Computed values

LuBiO₄ (lutetium bismuth oxide) [C2/c, #15] by PBEsol+D3(BJ) -> calculated lowest direct band-gap energy E_dir 0.779 eV